Within PBE0-D3(BJ)//ωB97X-D3(BJ), gaseous Re(SiCl3)Cl4 (remark: the singlet is spin-contaminated, so the true gap may be twice this; strong spin-orbit coupling is left out) is found to have a singlet–triplet energy difference (singlet minus triplet) of 29.0 kJ/mol. gaseous Pt(OH)2F4 was studied in r²SCAN-D4//ωB97X-D3(BJ) (remark: the singlet is spin-contaminated, so the true gap may be twice this; strong spin-orbit coupling is left out), where its singlet–triplet energy difference (singlet minus triplet) equals 10.4 kJ/mol. gaseous RhHBrCl3 was studied in PBE0-D3(BJ)//ωB97X-D3(BJ) (remark: the singlet is spin-contaminated, so the true gap may be twice this; a species has a lower, rearranged form), where its singlet–triplet energy difference (singlet minus triplet) equals 5.0 kJ/mol. Within ωB97M-V//ωB97X-D3(BJ), gaseous Ni(CH3N(CH3)NH)Cl (remark: a ground state's spin is unsure) is found to have a singlet–triplet energy difference (singlet minus triplet) of 2.1 kJ/mol. Within ωB97M-V//ωB97X-D3(BJ), gaseous Pt(OH)F5 (remark: the singlet is spin-contaminated, so the true gap may be twice this; strong spin-orbit coupling is left out) is found to have a singlet–triplet energy difference (singlet minus triplet) of 9.3 kJ/mol. Within PBE0-D3(BJ)//ωB97X-D3(BJ), gaseous Pt(NH2)F5 (remark: the singlet is spin-contaminated, so the true gap may be twice this; strong spin-orbit coupling is left out) is found to have a singlet–triplet energy difference (singlet minus triplet) of 4.8 kJ/mol. Within ωB97M-V//ωB97X-D3(BJ), gaseous Mo(SiHCl2)I3 (remark: the singlet is spin-contaminated, so the true gap may be twice this) is found to have a singlet–triplet energy difference (singlet minus triplet) of 37.1 kJ/mol. gaseous Re(SiHCl2)Cl4 was studied in PW6B95-D3(BJ)//ωB97X-D3(BJ) (remark: the singlet is spin-contaminated, so the true gap may be twice this; strong spin-orbit coupling is left out), where its singlet–triplet energy difference (singlet minus triplet) equals 27.0 kJ/mol.